1. PbTe [No. 187]: PBEsol frequency of the lowest Γ-point optical mode (negative values denote imaginary frequencies) -34.29 cm⁻¹
2. rhombohedral Sb [No. 166], (0001)-plane biaxial strain: +1%: PBE frequency of the lowest Γ-point optical mode (negative values denote imaginary frequencies) 98.60 cm⁻¹